{"compound": "Cd(C₄H₃N₂Cl)₂(SCN)₂", "space_group": "P1̄, no. 2", "method": "r2SCAN+rVV10", "calculated logarithmic volume derivative of the minimum direct bandgap [eV]": 0.98, "K [GPa]": 12.4}
{"compound": "SrCu2Te2", "space_group": "P-3m1", "method": "r2SCAN+rVV10", "calculated logarithmic volume derivative of the minimum direct bandgap [eV]": -1.45, "K [GPa]": 55.8}
{"compound": "YBi₃O₆", "space_group": "R3̄, no. 148", "method": "r²SCAN", "calculated logarithmic volume derivative of the minimum direct bandgap [eV]": 2.02, "K [GPa]": 53.5}
{"compound": "Fe₂PdO₅", "space_group": "C2/c, no. 15", "method": "r2SCAN+U", "calculated logarithmic volume derivative of the minimum direct bandgap [eV]": -2.23, "logarithmic volume derivative of the magnetic moment": 0.12, "K [GPa]": 197}
{"compound": "Gd₅Mo₂O₁₂", "space_group": "P1, no. 1", "method": "r2SCAN+U", "calculated logarithmic volume derivative of the minimum direct bandgap [eV]": 3.23, "logarithmic volume derivative of the magnetic moment": 0.33, "K [GPa]": 150}
{"compound": "W₃O₈", "space_group": "P2/c, no. 13", "method": "r2SCAN+U", "calculated logarithmic volume derivative of the minimum direct bandgap [eV]": -0.06, "logarithmic volume derivative of the magnetic moment": 0.18, "K [GPa]": 131}
{"compound": "Ag₂AsPS₄", "space_group": "P1, no. 1", "method": "r2SCAN+rVV10", "calculated logarithmic volume derivative of the minimum direct bandgap [eV]": 1.36, "K [GPa]": 20.6}
{"compound": "Sr₅OSe₄", "space_group": "I4, no. 79", "method": "r2SCAN+rVV10", "calculated logarithmic volume derivative of the minimum direct bandgap [eV]": 2.32, "K [GPa]": 47.0}
{"compound": "La₂CuSbS₅", "space_group": "Ima2, no. 46", "method": "r²SCAN", "calculated logarithmic volume derivative of the minimum direct bandgap [eV]": 0.27, "K [GPa]": 64.7}
{"compound": "AgBi2RuO6", "space_group": "R3", "method": "r²SCAN", "calculated logarithmic volume derivative of the minimum direct bandgap [eV]": 1.35, "logarithmic volume derivative of the magnetic moment": 0.20, "K [GPa]": 66.4}
{"compound": "Cs₃KZn₂Sn₂", "space_group": "Pm, no. 6", "method": "r²SCAN", "calculated logarithmic volume derivative of the minimum direct bandgap [eV]": 0.77, "K [GPa]": 13.2}
{"compound": "ordered In₀.₅Al₀.₅Sb", "space_group": "R3m, no. 160", "method": "r2SCAN+rVV10", "calculated logarithmic volume derivative of the minimum direct bandgap [eV]": -6.70, "K [GPa]": 51.2}
{"compound": "tavorite LiFe(PO₄)(OH)", "method": "r2SCAN+U", "calculated logarithmic volume derivative of the minimum direct bandgap [eV]": -0.96, "logarithmic volume derivative of the magnetic moment": 0.04, "K [GPa]": 93.6}
{"compound": "V₂O₃F", "space_group": "Cmcm, no. 63", "method": "r2SCAN+U", "calculated logarithmic volume derivative of the minimum direct bandgap [eV]": 3.48, "logarithmic volume derivative of the magnetic moment": 0.06, "K [GPa]": 113}
{"compound": "Sr₂BiCu₃O₆", "space_group": "P4/mmm, no. 123", "method": "r²SCAN", "calculated logarithmic volume derivative of the minimum direct bandgap [eV]": -5.53, "logarithmic volume derivative of the magnetic moment": 0.21, "K [GPa]": 115}
{"compound": "Ba3Fe2O5Te", "space_group": "P4/mmm", "method": "r²SCAN", "calculated logarithmic volume derivative of the minimum direct bandgap [eV]": -5.71, "logarithmic volume derivative of the magnetic moment": 0.09, "K [GPa]": 84.6}
{"compound": "SrSeO₃", "space_group": "P2₁/c, no. 14", "method": "r²SCAN", "calculated logarithmic volume derivative of the minimum direct bandgap [eV]": -1.53, "K [GPa]": 49.3}
{"compound": "HgGa₂Se₂", "space_group": "R3̄m, no. 166", "method": "r2SCAN+rVV10", "calculated logarithmic volume derivative of the minimum direct bandgap [eV]": 1.30, "K [GPa]": 23.1}
{"compound": "AlP", "space_group": "P42/mnm", "method": "r²SCAN", "calculated logarithmic volume derivative of the minimum direct bandgap [eV]": 2.31, "K [GPa]": 82.0, "experiment": "AlP (F-43m): bulk modulus = 95 GPa"}
{"compound": "Li₂TaO₃", "space_group": "Fddd, no. 70", "method": "r²SCAN", "calculated logarithmic volume derivative of the minimum direct bandgap [eV]": 2.87, "K [GPa]": 119}
{"compound": "TiSe3", "space_group": "P21/m", "method": "r2SCAN+rVV10", "calculated logarithmic volume derivative of the minimum direct bandgap [eV]": -0.69, "K [GPa]": 34.4}
{"compound": "Bi₄Ru₆O₁₉", "space_group": "P1, no. 1", "method": "r²SCAN", "calculated logarithmic volume derivative of the minimum direct bandgap [eV]": 0.70, "logarithmic volume derivative of the magnetic moment": 1.57, "K [GPa]": 80.7}
{"compound": "C₁₆H₁₀Cu₃N₇S₃", "space_group": "P1, no. 1", "method": "r2SCAN+rVV10", "calculated logarithmic volume derivative of the minimum direct bandgap [eV]": -0.40, "K [GPa]": 14.4}
{"compound": "InWO4", "space_group": "Cmmm", "method": "r2SCAN+U", "calculated logarithmic volume derivative of the minimum direct bandgap [eV]": -1.16, "logarithmic volume derivative of the magnetic moment": 0.17, "K [GPa]": 209}
{"compound": "YWN₃", "space_group": "Pmc2₁, no. 26", "method": "r²SCAN", "calculated logarithmic volume derivative of the minimum direct bandgap [eV]": 2.14, "K [GPa]": 150}
{"compound": "Tl2SeO4", "space_group": "Pnma", "method": "r²SCAN", "calculated logarithmic volume derivative of the minimum direct bandgap [eV]": 2.37, "K [GPa]": 23.5}
{"compound": "Ba₂CaPd₃O₆", "space_group": "Fmmm, no. 69", "method": "r²SCAN", "calculated logarithmic volume derivative of the minimum direct bandgap [eV]": 0.04, "K [GPa]": 86.0}
{"compound": "C₆H₈MnN₂O₄S", "space_group": "Cmcm, no. 63", "method": "r2SCAN+rVV10", "calculated logarithmic volume derivative of the minimum direct bandgap [eV]": 5.62, "logarithmic volume derivative of the magnetic moment": -0.02, "K [GPa]": 26.7}
{"compound": "C15H13N3", "space_group": "P-1", "method": "r2SCAN+rVV10", "calculated logarithmic volume derivative of the minimum direct bandgap [eV]": 0.88, "K [GPa]": 9.8}
{"compound": "LiLa₅Te₈", "space_group": "I4̄, no. 82", "method": "r2SCAN+rVV10", "calculated logarithmic volume derivative of the minimum direct bandgap [eV]": 1.43, "K [GPa]": 49.1}
{"compound": "Y₂MgHfO₆", "space_group": "R3, no. 146", "method": "r²SCAN", "calculated logarithmic volume derivative of the minimum direct bandgap [eV]": -0.55, "K [GPa]": 131}
{"compound": "Bi₂FeTiO₆", "space_group": "P1, no. 1", "method": "r2SCAN+U", "calculated logarithmic volume derivative of the minimum direct bandgap [eV]": 1.30, "logarithmic volume derivative of the magnetic moment": 0.00, "K [GPa]": 78.9}